Computed values

PET-OMat-S+D3(BJ) (machine-learned potential) gives Ga4As2PBi (P-42m) a polycrystalline shear wave velocity of 2.523 km/s and a θ<sub>D</sub> from elastic constants of 287.7 K.